DFT results

At the SevenNet-l3i5 (machine-learned potential) level, Fe2PbSn3 (space group Fmm2, no. 42) shows a polycrystalline shear wave velocity of 1.417 km s⁻¹ and an elastic Debye temperature θD of 175.1 K.